Computed values

compound; symmetry; system; functional; remark; electron-wind coefficient K, the wind's effective charge times the resistivity (negative if pushed along the electron flow) (current along the jump) [μΩ cm]
Nb; Im-3m; jump of one solute V atom into a neighboring Nb vacancy, 2.86 Å jump with fractional vector 0.5, 0.5, 0.5; PBEsol + a wind-force scattering model; "the same calculation in r2SCAN missed its lab check; not relaxed in its magnetic state; its sign is often wrong in transition metals"; 87
Au; Fm-3m; impurity-diffusion jump of one zinc atom into a neighboring gold vacancy, jump distance 2.92 Å, fractional displacement (0, 0.5, 0.5); RPBE + a wind-force scattering model; the same calculation in r2SCAN missed its lab check; -91